{"compound": "Ga2In3Na3N6", "space_group": "P-6, no. 174", "method": "WC", "remark": "doubtful: it includes the strain energy of another functional's geometry", "ΔEf [eV atom⁻¹]": 0.16}
{"compound": "BiAg4", "space_group": "C2/m, no. 12", "method": "optB86b-vdW", "remark": "doubtful: it includes the strain energy of another functional's geometry", "ΔEf [eV atom⁻¹]": 0.06}
{"compound": "AlAg3Ni3Ru", "space_group": "R3m, no. 160", "method": "r²SCAN", "ΔEf [eV atom⁻¹]": 0.21}
{"compound": "CaBePH", "space_group": "P3m1", "method": "SevenNet-0 (machine-learned potential)", "ΔEf [eV atom⁻¹]": -0.82}